tungsten(IV) sulfide in #205, at 0.5 GPa
functional: LDA
remark: doubtful: it includes the strain energy of another functional's geometry
relative enthalpy ΔH vs. the R3m polymorph: 650.7 meV atom⁻¹

zinc silicon nitride in #156, at 5 GPa
functional: PW91
remark: doubtful: it includes the strain energy of another functional's geometry
relative enthalpy ΔH vs. the R3m polymorph: 13.21 meV atom⁻¹